Computed values

Formula; Symmetry; Case; Method; Result
Cs1 Sb1 Te2; R3m, No. 160; -; r2SCAN+rVV10; net magnetic moment 0.00 μB/atom
InGa2Se3; Cm; start: r²SCAN; G0W0@r2SCAN; "least direct gap by G0W0 from r2SCAN 1.82 eV; excess of the least direct gap over the band gap by G0W0 from r2SCAN 0.00 eV"
F2 O3 Tl2 W1; Pmm2, No. 25; -; DFT (r2SCAN); formation energy -2.12 eV/atom
Ra2LaTaO6; R-3m; -; DFT (r2SCAN); formation energy -3.19 eV/atom